Simulation summary

Au_Ga× in Ga₂Cu₅Au (space group I4/mmm, No. 139) (supercell of 32 atoms) was studied in GGA-PBEsol, where its mean density of states in a window of roughly ±0.4 eV centred on EF equals 0.305 states/eV per atom.
Within DFT-LDA, Sn₆Al₂Zn₈Sr₃Ba (space group Fmm2, No. 42) is found to have a calculated bandgap energy of 0.0 eV.
Within GGA-PBEsol, the IrNaRb₂Br₆(101̄0) surface (space group P3̄m1, No. 164) (d_slab = 12.7 Å) is found to have an ionization potential of 4.8 eV.
Within GGA-PBEsol, the (11-20) surface of Ba2MgAu (space group R3m) (4.7 Å film) is found to have a work function φ of 2.6 eV.
Within HSE, a neutral Se-on-Mg antisite (site 1 of 3) in Mg3S2Se (space group Cc) (48-atom cell, from the pure elements) is found to have a formation energy E_f of 5.0 eV.
The (110) surface of La2Ni (space group C2/m) (14.0 Å film) was studied in HISS, where its mean density of states in a window of roughly ±0.2 eV centred on EF equals 0.899 states/eV per atom.
Within r²SCAN, the Cu₃Ni₄Co(112̄0) surface (space group P3m1, No. 156) (d_slab = 6.2 Å) is found to have a net magnetization of 0.6 μB per atom.
the ScRbTe₂(112̄0) surface (space group R3̄m, No. 166) (d_slab = 6.4 Å) was studied in DFT-LDA (remark: doubtful: it includes the strain energy of another functional's geometry), where its surface energy per unit area equals 0.6 J/m^2.
Zn₅HgCdTe₇ (space group R3m, No. 160) was studied in B3LYP, where its calculated largest gap near EF equals 1.528 eV and its calculated energy gap between occupied and unoccupied states equals 1.528 eV.
the NbZr₃N₃(010) surface (space group Cmcm, No. 63) (d_slab = 9.0 Å) was studied in HSE (remark: doubtful: it includes the strain energy of another functional's geometry), where its surface energy per unit area equals 1.6 J/m^2.
Within r²SCAN, Bi₂Mn₂Ba (space group P2₁/m, No. 11) (remark: not the ground state) is found to have a density ρ of 7.401 g cm⁻³, an average nearest-neighbor distance of 3.013 Å, a lattice parameter a of 8.270 Å, a b-axis lattice constant of 4.338 Å, a c-axis lattice parameter of 8.368 Å and an angle between the a and c axes of the conventional cell of 96.12 degrees.
The (010) surface of MgCu2SiSSe3 (space group Cm) (7.9 Å film) was studied in GGA-PBEsol, where its surface energy per unit area equals 0.6 J/m^2.
Pt_Pd (site 2 of 5) in Sn₃AuPd₁₂ (space group P4/mmm, No. 123) (1 in every 24 substituted) was studied in GGA-PBEsol, where its substitution energy E_sub equals 0.1 eV.
Within r²SCAN, NiRuLaAs₂ (space group P4/nmm, No. 129) is found to have a volume per atom of 18 Å³ per atom.
Within r²SCAN, the AlHg₂AgSe₄(100) surface (space group I4̄2m, No. 121) (d_slab = 6.0 Å) is found to have an ionization potential of 6.2 eV.
Within LC-ωPBE, IrMgNaH₆ (space group F4̄3m, No. 216) is found to have a calculated largest gap near EF of 9.844 eV and a calculated energy gap between occupied and unoccupied states of 9.844 eV.
In_Al in AlAgYLa (space group P4mm, No. 99) (1 in every 8 substituted) was studied in TM, where its mean density of states in a window of roughly ±0.4 eV centred on EF equals 0.753 states/eV per atom.
A (010) film of RbAg2Cl3 (about 8 Å thick (on the ordered crystal's own axes)) was studied in HSE, where its calculated bandgap energy equals 3.6 eV.
Within r²SCAN, Sr₂SbBr (space group R3̄m, No. 166) is found to have a volume per atom of 37 Å³ per atom.
CuFrAs (space group C2/m, No. 12) was studied in HSE, where its mean density of states in a window of roughly ±0.2 eV centred on EF equals 0.299 states/eV per atom.
the Al₅AuRu₄(101) surface (space group P4/mmm, No. 123) (d_slab = 8.9 Å) was studied in GGA-PBEsol, where its work function φ equals 4.0 eV.
Within GGA-PBEsol, the In₃Au₂(0001) surface (space group P6₃/mmc, No. 194) (d_slab = 19.9 Å) is found to have a work function φ of 3.8 eV.
Within DFT-LDA, the ZnBeS₂(112̄0) surface (space group Cm, No. 8) (d_slab = 7.2 Å) is found to have an ionization potential of 6.5 eV.
Ni₂Pt₂Co (space group R3m, No. 160) was studied in r²SCAN, where its mean density of states in a window of roughly ±0.2 eV centred on EF equals 0.934 states/eV per atom, its electron spin polarization in an energy window around EF equals -64.06 % and its largest single-site spin moment (m_max) equals 2.120 μB.
Within r2SCAN+D4, Ga_In× in GaInTe₃ (space group P1, No. 1) (pure-element reservoirs, 30-atom supercell) is found to have a formation energy E_f of 0.1 eV.
Within HSE, Ba2GaSn6 (space group Fm-3m) (remark: doubtful: it includes the strain energy of another functional's geometry) is found to have a ΔEf of -0.3 eV atom⁻¹.
Within r²SCAN, a (110) film of In₂Te (thickness ~12 Å, Ag replacing the outermost In atoms) (remark: doubtful) is found to have a work function φ of 4.4 eV.
Within GGA-PBEsol, the (110) surface of Ba3Pd2Ge4 (space group C2/m) (4.0 Å film) is found to have a work function φ of 2.7 eV.
Sn_In (site 1 of 6) in In₃N₂As (space group P3m1, No. 156) (1 in every 18 substituted) was studied in mBEEF (remark: doubtful: it includes the strain energy of another functional's geometry), where its substitution energy E_sub equals 0.3 eV.
the AuRh₂La₂(100) surface (space group P4/mbm, No. 127) (d_slab = 11.1 Å) was studied in GGA-PBEsol, where its surface energy per unit area equals 1.3 J/m^2.
Within r²SCAN, Vac_Si× (4-fold site) in InPt₄La₂Si₃ (space group P4̄m2, No. 115) (supercell of 30 atoms) is found to have a mean density of states in a window of roughly ±0.4 eV centred on EF of 0.543 states/eV per atom.
Within r²SCAN, ordered Mg₀.₄Cd₀.₆S (space group I4̄m2, No. 119) is found to have a calculated Eg^dir of 2.337 eV.